DFT results

crystal & space group & functional & result \\
\hline
(H$_3$O)SbBr$_6$·2H$_2$O & P2$_1$/c & r2SCAN+rVV10 & energy above the ground-state hull 0.0 meV per atom; E$_{coh}$ per atom 2.96 eV atom⁻¹; crystallographic density D$_x$ 3.65 g/cm³; formation energy E$_f$ calculated with spin–orbit coupling (SOC) -0.808 eV atom⁻¹ \\
C5H8N4O4 & Cc & r2SCAN+rVV10 & elastic shear modulus 7.4 GPa; Young's modulus 19.8 GPa; Poisson's ratio σ 0.34; crystallographic density D$_x$ 1.67 g/cm³; inverse volume compressibility 19.5 GPa; universal anisotropy index A^U 3.2 \\
Ti$_2$MnNi$_2$Al$_5$ & P4/mbm & r²SCAN & ΔE$_f$ -0.47 eV atom⁻¹ \\
Sr$_2$Pb$_2$YCu$_3$O$_8$ & Pmna & HSE & theoretical direct band gap 2.46 eV; theoretical electronic band gap E$_g$ with SOC included 2.40 eV \\
K$_3$Pt$_2$S$_4$ & Cmcm & r2SCAN+rVV10 & net spin moment 0.11 Bohr magnetons per atom \\
Sr$_3$ZnSn$_2$ & Pnma & r²SCAN & mean atoms-in-molecules (AIM) basin volume for Sr 23.5 Å3; mean atoms-in-molecules (AIM) basin volume for Zn 26.3 Å3; mean atoms-in-molecules (AIM) basin volume for Sn 53.4 Å3 \\
NiAu$_2$GeO$_4$ & P2/m & r2SCAN+U & slope of E$_g$ versus pressure 7.9 meV/GPa; theoretical volume deformation potential of the band gap a$_V$ -1.32 eV; theoretical change in the smallest direct energy gap per unit volumetric strain -2.43 eV; relative change in magnetic moment per unit volumetric strain, (dM/M)/(dV/V) 0.01; inverse volume compressibility 168 GPa \\
Mg$_2$Rh$_5$Si$_2$As & P4/mbm & r²SCAN & R(450 nm) 53 %; R(550 nm) 56 %; R(633 nm) 54 %; R(650 nm) 54 % \\
La$_3$Ni$_4$P$_4$ & Immm & r²SCAN & bulk modulus K 120 GPa \\
Sr$_2$Au$_3$InGe$_4$ & P-4m2 & r²SCAN & bulk modulus K 75 GPa \\
Y$_3$Mn$_2$Ni$_7$ & R-3m & r²SCAN & principal component of the electric field gradient at the manganese site -4.50 ×10²¹ V/m²; asymmetry parameter of the electric field gradient at Mn 0.00; Mn quadrupolar coupling constant C$_Q$ (absolute value) 35.9 MHz; highest-frequency Mn NQR line 10.8 MHz \\
Ba$_3$Te$_2$F$_2$ & C2/m & r2SCAN+rVV10 & elastic shear modulus 17.2 GPa; Young's modulus 45.0 GPa; Poisson's ratio σ 0.31; crystallographic density D$_x$ 5.38 g/cm³; inverse volume compressibility 38.1 GPa; universal anisotropy index A^U 1.7 \\